[HSE06] interface model 2 of SiO2 on Si(111), Si dangling bond (backed by three Si, a centre of the Pb family) near the interface, 1.1 Å into the Si from interface 2 (remark: one site in one model; this method missed its lab check): isotropic HFCC (29Si) of the atom with the largest spin population, charge state 0 = -281.6 MHz
[rev-vdW-DF2] reaction cod* → cyclo[CCH2CH2CHCHCH2CH2CH]* + H* on Si-terminated IrSi(011) (axes b < a < c), cod: 1,5-cyclooctadiene: r(C···H) of the scissile bond in the transition structure = 1.94 Å, TS imaginary mode frequency with a frozen slab (absolute value) = 391 1/cm, net Bader charge of the adsorbate at the transition state = -1.31 e, ZPE correction to the forward barrier = -0.17 eV
[r2SCAN] amorphous In-Ga oxide (In:Ga = 1:2), O atom (bonded to 1 In and 2 Ga; 3.66 Å from the defect) at an O vacancy holding one H (charge +1; as H on metal; the missing O was bonded to 1 In and 3 Ga; nearest metals Ga at 2.1 Å, Ga at 2.1 Å, In at 2.2 Å, Ga at 2.4 Å and Ga at 3.2 Å) (remark: such values missed their lab check; a learned potential made the glass): ¹⁷O NMR quadrupolar coupling parameter C_Q = 4.41 MHz, electric-field-gradient (EFG) asymmetry η = 0.60
[RPBE//PBE0-D3(BJ)] gas-phase reaction Ir(EtCp)(cod) → Ir(cyclo[C(CH2)CHCHCHCH])(cod) + CH3, cod: 1,5-cyclooctadiene (remark: not checked against measurements): heat of reaction, ΔH, at 298 K = 277.0 kJ mol⁻¹
[PBEsol on r2SCAN+rVV10 geometries] Si in place of Al at the 180° domain wall on (21-30) in wurtzite AlN, an IDB* with a kink every 2½ cells, whose step moves those kinks, at -2% biaxial strain across the polar axis, charge +1, one defect per 81 Å² of wall (remark: not checked against measurements; uncorrected for its images' field, which can attract the wall): defect binding energy at the domain wall, where positive values favour binding = 0.102 eV, magnitude of the defect energy difference between the two domains = 0.000 eV
[PBE0-D3(BJ)//ωB97X-D3(BJ)] the gas-phase ion-pair formation e⁻ + Co(CO)2(NO)(NCMe) → Co(CO)(NO)(NCMe)⁻ + CO⁺ + e⁻, NCMe: acetonitrile (remark: not checked against measurements): 0 K thermochemical limit for the reaction = 14.73 eV
[r2SCAN+rVV10//rev-vdW-DF2] Cu(OAc) in the solid state, chain structure, space group P21/m, 4 formula units per primitive cell (remark: the same calculation in rev-vdW-DF2 missed its lab check on differences between like compounds; melting and decomposition are ignored; a free molecule has an imaginary mode): log10 of the vapor pressure in Pa at 25 °C = -12.8, log10 of the vapor pressure in Pa at 150 °C = -4.5, log10 of the vapor pressure in Pa at 200 °C = -2.4, log10 of the vapor pressure in Pa at 250 °C = -0.7, sublimation point at 1 Torr = 638 K
[HSE06 on r2SCAN geometries] aluminum interstitial in amorphous Al3O3N, charge +3, Fermi level at mid-gap, mean over cells' lowest sites (remark: not checked against measurements; a learned potential made the glass; the glass settled further in some cells): solution energy relative to an isolated Al atom = -4.64 eV
[RPBE] CoSi2 (cobalt disilicide) (Fm-3m), chromium at an interstitial site (remark: not checked against measurements): ΔEf relative to the most stable Cr site (Co-rich limit set by E_f = 0 for a native defect) = 0.00 eV, ΔEf relative to the most stable Cr site (Si-rich limit set by E_f = 0 for a native defect) = 0.00 eV, defect formation energy relative to the lowest-energy Cr site, with chemical potentials halfway between their extremes = 0.00 eV
[PBE0-D3(BJ)//ωB97X-D3(BJ)] gas-phase dissociative electron attachment e⁻ + SiCl2(OMe) → SiCl2 + OCH3⁻ (remark: not checked against measurements): 0 K thermochemical limit for the reaction = 1.62 eV
[r2SCAN+rVV10] 5-atom Bi nucleus on a Ta(110) substrate, lowest flat-lying form: smallest Bi-Bi separation within the cluster = 3.20 Å, closest contact with a surface Ta atom = 2.84 Å, overall charge state of the cluster from Bader charge analysis = -1.93 e, Σm_Hirshfeld over the cluster atoms (spin only) = 0.0 Bohr magnetons, metal–support adhesion energy of the whole cluster, with the free cluster held in its adsorbed shape (positive if bound) = 16.38 eV
[PBE0-D3(BJ) on r2SCAN+rVV10 geometries] organosilicate glass (SiCOH) with one methyl group to three Si (modelled as Si30C10O55H30), reaction Si-CH3 + H2 → Si-H + CH4 of one molecule with one Si-CH3 bond, at one 1.83 Å bond picked for a low product, with the attacked Si bonded to 3 O and 1 C, and the leaving C to 3 H and 1 Si at angles of 110°, 111° and 112° to the bond (remark: the glass is a bond-switching model): calculated electronic gap of the cell at k = 0 before the gas molecule enters = 8.00 eV, calculated Eg (supercell, Γ, pre-reaction complex) = 8.02 eV, calculated Eg (Γ point, TS) = 6.28 eV, calculated Eg(Γ) of the product cell = 8.10 eV